First-principles data

Task: estimate the PBEsol+DMFT result for ZrNi2Al5 in I4/mmm.
Answer: largest lasting moment of a d shell in the paramagnet 0.025 μB, largest instantaneous moment of a d shell 0.924 μB and mass enhancement of the quasiparticles 1.076

Task: estimate the DFT-HSE06 result for the indium tantalate(001) surface in C2/m (19.9 Å thick).
Answer: surface energy 1.12 J/m2

Q: What does rVV10 give for ordered GeTe0.5Se0.5 in P2/m?
A: The calculated band gap is 0.00 eV.

Q: What does DFT-HSE06 give for Cu at the Co position in NaGdCoWO6 in P21 (1-in-4 replacement)?
A: The net spin moment of the cell is 38 μB and the largest spin moment on one atom is 6.941 μB.

Task: estimate the DFT-HSE06 result for the (11-20) surface of ZrNb3C3 in R3m (4.7 Å film).
Answer: density of states within about 0.2 eV of the Fermi level 0.518 states/eV per atom

Q: What does r²SCAN+rVV10 give for CoC4N2H8O4 in C2/m?
A: The magnetic moment is 0.16 μB/atom.

Task: estimate the PET-MAD-S 1.6 (machine-learned potential) result for the Sc3Pd2In3(10-10) surface in P-62m (6.4 Å thick).
Answer: surface energy 1.57 J/m2

Q: What does HSE12s give for the ZrTi2Nb6(010) surface in C2/m (4.6 Å thick) (remark: doubtful: it includes the strain energy of another functional's geometry)?
A: The surface energy is 2.03 J/m2.